Simulation summary

Si: the Si(001) surface with 1 F, 1 Ge and 1 H added, and 1 Si removed, structure 6b2144
functional: PBEsol
ΔE vs. initial structure: -0.33 eV